Simulation summary

r2SCAN+rVV10 run on a free-standing (101) film of 8 cation layers cut from polar orthorhombic (Pca21) ZrO2, polar axis c, with 1 × (OH⁻ added on the positive face and H⁺ added on the negative face) per 37 Å² cell (remark: not checked against measurements) finished: cation layer 7 effective coordination number (layers numbered from the +P face) = 6.4, cation layer 8 effective coordination number (layers numbered from the +P face) = 5.0
r2SCAN+rVV10 run on freestanding (101)-oriented Hf₀.₅Zr₀.₅O₂ thin film 8 cation layers thick, cut from the ferroelectric orthorhombic Pca2_1 phase, polar axis c, Hf and Zr in alternate planes, in-plane lattice relaxed, with areas as cut, bare, faces named by its polarization as cut (remark: not checked against measurements; the film left that phase as it relaxed, and what it became depends on the search) finished: cation layer 7 effective coordination number (layers numbered from the +P face) = 6.9, cation layer 8 effective coordination number (layers numbered from the +P face) = 5.1
r2SCAN+rVV10 run on freestanding (011)-oriented HfO₂ thin film 8 cation layers thick, cut from the ferroelectric orthorhombic Pca2_1 phase, polar axis c, with 1 × (O replaced by 2 F) on each face per 37 Å² cell (remark: not checked against measurements; it may have no barrier to the lower form; only metastable) finished: cation layer 7 effective coordination number (layers numbered from the +P face) = 7.1, cation layer 8 effective coordination number (layers numbered from the +P face) = 5.8